Simulation summary

gas-phase reaction Al(N(CH3)2)2(EtCp) → Al(cyclo[C(CH2CH2)CHCHCHCH])(N(CH3)2) + HN(CH3)2 / rev-vdW-DF2//PBE0-D3(BJ) (remark: the same calculation in ωB97M-V missed its lab check on main-group barriers; a bond opens before this saddle, over an unknown barrier) / activation enthalpy at 298 K (one step): 132.9 kJ mol⁻¹
gas-phase reaction SiMe3(NEtMe) → SiMe3(NHMe) + C2H4 / r²SCAN-D4//PBE0-D3(BJ) (remark: not checked against measurements) / enthalpy of activation at 298 K (one step): 263.9 kJ mol⁻¹
gas-phase reaction Ru(allyl)2(cod) + NH3 → Ru(allyl)(NH2)(cod) + propene, cod: 1,5-cyclooctadiene / PBE0-D3(BJ) (remark: not checked against measurements; the barrier from the reactants' complex may be much higher) / single-step enthalpy barrier at 298 K from separated reactants: 144.7 kJ mol⁻¹ / ΔS‡ (298 K, 1 bar), one step, relative to separated reactants: -134 J/(mol K)
Rh(acac) + CH4 → RhH(acac)(CH3) (oxidative addition, gas phase), acac: acetylacetonate / ωB97M-V//ωB97X-D3(BJ) (remark: this method missed its lab check on activation energies; a ground state's spin is unsure) / activation enthalpy at 298 K relative to the separated reactants on the triplet surface: 29.1 kJ mol⁻¹
oxidative addition Ir(CH2CHCH2)(CO)2(g) + SiH2Cl2(g) → IrH(CH2CHCH2)(SiHCl2)(CO)2(g) / ωB97M-V//ωB97X-D3(BJ) (remark: this method missed its lab check on activation energies) / activation enthalpy at 298 K relative to the separated reactants on the singlet surface: -4.3 kJ mol⁻¹
gas-phase reaction SiF3(NHEt) → SiHF3 + HN=CHMe / PBE0-D3(BJ) (remark: not checked against measurements) / enthalpy of activation at 298 K (one step): 295.3 kJ mol⁻¹ / entropy of activation at 298 K and 1 bar (one step): -11 J/(mol K)
gas-phase reaction Al(C2H5)Br2 → AlHBr2 + C2H4 / optB88-vdW//PBE0-D3(BJ) (remark: the same calculation in ωB97M-V missed its lab check on main-group barriers) / activation enthalpy at 298 K (one step): 133.9 kJ mol⁻¹
the gas-phase reaction Ti(NEtMe)4 + H2O → Ti(NEtMe)3(OH) + HNEtMe / ωB97M(2)//PBE0-D3(BJ) (remark: not checked against measurements; the barrier from the reactants' complex may be much higher) / single-step enthalpy barrier at 298 K from separated reactants: 2.0 kJ mol⁻¹
conversion of Ir(acac)(CO) to IrH(acac)(NH2)(CO) by vapor-phase oxidative addition of NH3, acac: acetylacetonate / ωB97M-V//ωB97X-D3(BJ) (remark: this method missed its lab check on activation energies) / activation enthalpy at 298 K relative to the separated reactants on the singlet surface: -63.8 kJ mol⁻¹
gas-phase reaction PH2(OMe) → PH3 + HCHO / ωB97M(2)//PBE0-D3(BJ) (remark: not checked against measurements) / enthalpy of activation at 298 K (one step): 318.6 kJ mol⁻¹
gas-phase reaction Mo(NEtMe)5 → MoH(NEtMe)4 + MeN=CHMe / r²SCAN-D4//PBE0-D3(BJ) (remark: not checked against measurements) / enthalpy of activation at 298 K (one step): 109.1 kJ mol⁻¹
the gas-phase reaction SiH3(NMe2) + H2O → SiH2(NMe2)(OH) + H2 / ωB97M-V//PBE0-D3(BJ) (remark: not checked against measurements; the barrier from the reactants' complex may be much higher) / single-step enthalpy barrier at 298 K from separated reactants: 125.8 kJ mol⁻¹ / single-step Gibbs energy of the transition state relative to separated reactants at 298 K and 1 bar: 173 kJ mol⁻¹ / single-step Gibbs energy of the transition state relative to separated reactants at 500 K and 1 bar: 205 kJ mol⁻¹ / single-step Gibbs energy of the transition state relative to separated reactants at 700 K and 1 bar: 237 kJ mol⁻¹
gas-phase reaction SiCl3(OMe) → SiHCl3 + HCHO / CCSD(T)//PBE0-D3(BJ) (remark: not checked against measurements) / enthalpy of activation at 298 K (one step): 346.3 kJ mol⁻¹
the gas-phase insertion SiHCl3 + SiF2 → SiHF2SiCl3 / CCSD(T)//ωB97X-D3(BJ) (remark: the same calculation in ωB97M-V missed its lab check on activation energies) / activation enthalpy at 298 K relative to the separated reactants on the singlet surface: 122.6 kJ mol⁻¹
gas-phase reaction cyclo[CH2CH2CH2CHCH] → CpH + H2 / r²SCAN+rVV10//PBE0-D3(BJ) (remark: the same calculation in ωB97M-V missed its lab check on main-group barriers) / activation enthalpy at 298 K (one step): 216.3 kJ mol⁻¹
gas-phase reaction HfCpCl3 + Si(NH2)(OSiH3)3 → Hf(NH2)Cl3 + Si(OSiH3)3(cyclo[CHCHCHCHCH]), second reactant: a molecular model of an amino group on oxide; surface modeled: silicon oxynitride / ωB97M-V//ωB97X-D3(BJ) (remark: not checked against measurements; the saddle lies below the separated products; another of the model's groups binds in the highest saddle, which may lie too low) / activation enthalpy at 298 K relative to the separated reactants on the singlet surface: 96.8 kJ mol⁻¹